## Co substituting for Ir at the Σ5 (310)[001] symmetric tilt grain boundary in CsCl-type IrAl, one solute atom per 0.85 nm²
r2SCAN results
remark: not checked against measurements
segregation energy at the most stable site, relative to a substitutional site in bulk IrAl (negative = favorable segregation): 0.34 eV